Simulation summary

Q: What does RPBE on r2SCAN+rVV10 geometries give for single Ag atom on free-standing ML 1T-SnS2 with a top-bottom S vacancy pair at the shortest possible separation (remark: the same calculation in r2SCAN+rVV10 missed its lab check)?
A: The maximum binding energy over all sites, relative to the free atom (positive = bound) is 1.14 eV, the ETS (through-sheet penetration, free atom = 0) is -0.42 eV, the ΔE at the most stable site, relative to an adatom on the defect-free sheet is -0.22 eV and the energy difference between the penetration transition state and an adatom on the pristine sheet, positive if the transition state is higher is 0.49 eV.

Task: estimate the RPBE on rescaled r2SCAN geometries result for the Ag_Cu–Cl_Cu defect pair in Cu in Fm-3m, #225 (108-site supercell, pair separation 4.34 Å, lattice-site separation 4.37 Å, 2 common host neighbors) (remark: the same calculation in r2SCAN missed its lab check on indium's pairs in Cu and Ag).
Answer: binding energy (positive for attraction) 0.009 eV

Task: estimate the RPBE on rescaled r2SCAN geometries result for the H-H pair (interstitial H) in Al in Fm-3m (108-site supercell, 4.00 Å apart, sharing no host neighbours, each H beside 4 Al) (remark: not checked against measurements; takes r2SCAN's k-mesh correction, which is too large for this functional).
Answer: binding energy (positive for attraction) -0.001 eV

Task: estimate the rev-vdW-DF2 on r2SCAN+rVV10 geometries result for one Ir atom on free-standing pristine monolayer 1H-WS2 (remark: the same calculation in r2SCAN+rVV10 missed its lab check).
Answer: maximum binding energy over all sites, relative to the free atom (positive = bound) 3.08 eV and ETS (through-sheet penetration, free atom = 0) 0.69 eV